Calculated properties

* MgPu2O8 in C2/m: r2SCAN shifted to the HSE06 gap n(0) 2.25, high-frequency dielectric constant 5.06, 589 nm refractive index 2.37, double refraction at long wavelengths 0.674, birefringence value (Δn) at λ = 589 nm 0.783, Abbe no. 12
* LiCuUS3 in Cmcm: r2SCAN shifted to the HSE06 gap n(0) 2.48, high-frequency dielectric constant 6.17, 589 nm refractive index 2.70, double refraction at long wavelengths 0.304, birefringence value (Δn) at λ = 589 nm 0.443, photon energy at which the direct absorption coefficient reaches 1 μm⁻¹ 2.49 eV
* KTl2AgF8 in Pmmm: r2SCAN shifted to the HSE06 gap n(0) 1.70, high-frequency dielectric constant 2.89, 589 nm refractive index 1.77, double refraction at long wavelengths 0.012, birefringence value (Δn) at λ = 589 nm 0.018, photon energy at which the direct absorption coefficient reaches 1 μm⁻¹ 2.17 eV
* ordered InAs0.75P0.25 in P-43m: r2SCAN+rVV10 shifted to the HSE06 gap n(0) 3.33, high-frequency dielectric constant 11.1, 589 nm refractive index 3.72, photon energy at which the direct absorption coefficient reaches 1 μm⁻¹ 0.71 eV, theoretical absorption onset relative to the band gap 0.06 eV, photon energy at which the direct absorption coefficient reaches 10 μm⁻¹ 2.19 eV
* FeTiO3 in Cmcm: r2SCAN+U shifted to the HSE06 gap n(0) 1.93, high-frequency dielectric constant 3.74, 589 nm refractive index 2.00, double refraction at long wavelengths 0.129, birefringence value (Δn) at λ = 589 nm 0.123, photon energy at which the direct absorption coefficient reaches 1 μm⁻¹ 2.99 eV; vs experiment: FeTiO3 (ilmenite, R-3): refractive index 2.7 (at 589 nm, in the basal plane)
* YInGeS4 in P21: r2SCAN+rVV10 shifted to the HSE06 gap n(0) 2.57, high-frequency dielectric constant 6.63, 589 nm refractive index 2.80, double refraction at long wavelengths 0.138, birefringence value (Δn) at λ = 589 nm 0.233, photon energy at which the direct absorption coefficient reaches 1 μm⁻¹ 2.49 eV
* AgPH2Se4 in P1: r2SCAN shifted to the HSE06 gap n(0) 2.38, high-frequency dielectric constant 5.64, 589 nm refractive index 2.60, double refraction at long wavelengths 0.189, birefringence value (Δn) at λ = 589 nm 0.258, photon energy at which the direct absorption coefficient reaches 1 μm⁻¹ 2.65 eV
* C12H12AlCl2N in P21: r2SCAN+rVV10 shifted to the HSE06 gap n(0) 1.78, high-frequency dielectric constant 3.16, 589 nm refractive index 1.84, double refraction at long wavelengths 0.099, birefringence value (Δn) at λ = 589 nm 0.115, Abbe no. 17
* HgVO3 in P-1: r2SCAN+rVV10 shifted to the HSE06 gap n(0) 2.43, high-frequency dielectric constant 5.92, 589 nm refractive index 2.59, double refraction at long wavelengths 0.356, birefringence value (Δn) at λ = 589 nm 0.455, Abbe no. 10
* Na2IrTeO6 in R3: r2SCAN shifted to the HSE06 gap n(0) 2.09, high-frequency dielectric constant 4.37, 589 nm refractive index 2.09, double refraction at long wavelengths 0.311, birefringence value (Δn) at λ = 589 nm 0.474, photon energy at which the direct absorption coefficient reaches 1 μm⁻¹ 1.85 eV
* Cs2AgPdO4 in Amm2: r2SCAN shifted to the HSE06 gap n(0) 2.13, high-frequency dielectric constant 4.55, double refraction at long wavelengths 0.961, birefringence value (Δn) at λ = 589 nm 1.475, photon energy at which the direct absorption coefficient reaches 1 μm⁻¹ 1.66 eV, theoretical absorption onset relative to the band gap 0.11 eV
* K5Pb2F13 in C2/m: r2SCAN shifted to the HSE06 gap n(0) 1.47, high-frequency dielectric constant 2.16, 589 nm refractive index 1.48, double refraction at long wavelengths 0.008, birefringence value (Δn) at λ = 589 nm 0.008, Abbe no. 47